Simulation summary

Fe3B7O14 in Cc, #9; r2SCAN+U; volume 9.1 Å³ per atom
K3SrNp2O9 in P3m1; r2SCAN+U; volume 16.5 Å³ per atom
K2HgPdF6 in P2_1/c, #14; r2SCAN; volume 17.4 Å³ per atom
SrIn2SnBr6 in R3, #146; r2SCAN+rVV10; volume 36.1 Å³ per atom
Mg2RhIrSn4 in Amm2; r2SCAN; volume 20.4 Å³ per atom
AgZn6Al2 in C2/m, #12; r2SCAN; volume 16.1 Å³ per atom
RhZnAl3 in P2_1/c, #14; r2SCAN; volume 14.9 Å³ per atom
Y6C2I7 in C2/m, #12; r2SCAN+rVV10; volume 29.3 Å³ per atom
Ba2Pd in Pnma, #62; r2SCAN; volume 38.0 Å³ per atom
TiFePtAl in F-43m, #216; r2SCAN; volume 13.9 Å³ per atom
NiCu3 in Pmmn; r2SCAN; volume 11.2 Å³ per atom
La6AsP5 in C2/m, #12; r2SCAN+rVV10; volume 28.0 Å³ per atom
Li2PuSe3 in C2/m; r2SCAN; volume 22.7 Å³ per atom
Hf2Zn2Al in Cmmm; r2SCAN; volume 17.2 Å³ per atom
SrCu in Pnma, #62; r2SCAN; volume 28.3 Å³ per atom
Rb2PbSnCl6 in P2_1/c, #14; r2SCAN+rVV10; volume 31.9 Å³ per atom